Simulation summary

Within HSE06 + Boltzmann transport with a constant mean free path, SnSrP [P4/nmm] (geometry optimized at the r²SCAN level) (remark: the same calculation in r2SCAN missed its lab check; without dispersion, so weakly bound layers or chains may lie too far apart; so anisotropic that a polycrystal's value can lie far from the mean) is found to have an ordinary weak-field Hall coefficient at 295 K (negative if electron-like) (field along a) of -2.08 ×10⁻¹⁰ m³/C, an ordinary weak-field Hall coefficient at 295 K (negative if electron-like) (field along c) of -3.62 ×10⁻¹⁰ m³/C and an ordinary weak-field Hall coefficient at 295 K (negative if electron-like) (averaged over directions) of -2.59 ×10⁻¹⁰ m³/C. C14 Al2Hf [P63/mmc] (geometry optimized at the r²SCAN level) was studied in LAK + Boltzmann transport with a constant relaxation time (remark: the same calculation in r2SCAN missed its lab check on Hall coefficients for a constant mean free path; a component's sign depends on the scattering that is assumed), where its ordinary weak-field Hall coefficient at 295 K (negative if electron-like) (field along a) equals 15.8 ×10⁻¹⁰ m³/C, its ordinary weak-field Hall coefficient at 295 K (negative if electron-like) (field along c) equals -11.8 ×10⁻¹⁰ m³/C and its ordinary weak-field Hall coefficient at 295 K (negative if electron-like) (averaged over directions) equals 6.58 ×10⁻¹⁰ m³/C.